Compound & Symmetry & System & Method & Remark & Result \\
\hline
bare AlN(10-10) & - & surface Al atom (bonded to 3 N, and to C of the adsorbate; level with the adsorbate-free surface's top heavy atom; one of 2 alike) beside adsorbed HfCp(NMe2)3 (with a ligand detached from its metal), coverage 0.59 per nm² & r²SCAN+rVV10 & partly dissociated, with a bond stretched by over 18%; at best metastable, as a reacted form is lower & shortest bond length Al-N 1.78 Å; longest bond length Al-N 1.90 Å; bond length Al-C (to the adsorbate) 2.21 Å \\
C-type (bixbyite) In$_{2}$O$_{3}$(111) without adsorbates & - & Br atom (bonded to 2 In of the surface) of reacted HBr (split into Br (on In) and H (on O)), coverage 0.56 per nm² & HSE06 ΔSCF on r²SCAN+rVV10 geometries & its lab check passed, but had no case like this; other products may be lower & core-level Br 3d5/2 binding energy (from the vacuum level of the adsorbate-free surface, calibrated to one measured line) 74.02 eV \\
Si(110) with an on-top H monolayer (one per top Si) in which F replaces H at an areal density of 9.6 nm⁻² & - & recoil ejection of F from the surface, kick along the outward normal to the F atom, which has 1 F-Si bond to the surface and lies 0.05 Å below the highest atom, 1.25 nm² cell at 0 K & r²SCAN molecular dynamics & this method missed its lab check on differences between elements' cohesive energies & threshold recoil energy 7.05 eV; ratio of the threshold recoil energy to the frozen-atom removal energy 1.25 \\
the gas-phase ligand exchange WH2Cp2 + SiH3N(CH3)2 → WH(N(CH3)2)Cp2 + SiH4 & - & - & ωB97M-V//ωB97X-D3(BJ) & not checked against measurements & reaction enthalpy at 298 K 74.5 kJ/mol; Gibbs energy of reaction at 100 °C and 1 bar 86.4 kJ/mol; Gibbs energy of reaction at 200 °C and 1 bar 89.7 kJ/mol; Gibbs energy of reaction at 300 °C and 1 bar 92.9 kJ/mol; Gibbs energy of reaction at 400 °C and 1 bar 96.1 kJ/mol \\
A-La$_{2}$O$_{3}$ & - & N$_\text{O}$ defect, net spin 0 μB at charge +7 and 1 μB at charge +6, in a metastable form at charge +7 & HSE06 & it has rearranged away from the named sites; a lower electronic state was found; one charge is never the lowest (negative U); an unsure charge correction; one charge would lose its carrier to a band; such energies were too low in their lab check & vertical emission energy if radiative (electron capture at charge +7) 3.66 eV \\
SiH2I adsorbed on Si-terminated tetragonal MoSi2(112) precovered with 3.6 (Cp) per nm² & - & 1.65 nm² cell & rev-vdW-DF2 & this method missed its lab check on clean surfaces; the layer rearranges into a higher form than its reference, and a lower one may exist; the search may have missed a lower arrangement of the layer & formation energy (against SiH4(g), HI(g) and H2(g)) -0.70 eV \\
B$_{2}$Nb & P6/mmm & Ga$_\text{i}$ defect & PBEsol on r²SCAN geometries & not checked against measurements; it pushes an atom of B off its site & solution energy (against bulk Ga) 8.35 eV \\
reaction HF* + O* → OH* + F* on Al/Cu-terminated η2-CuAl(001) (axes b < c < a) & - & - & RPBE//rev-vdW-DF2 & not checked against measurements & reaction energy (each species adsorbed separately) -1.69 eV \\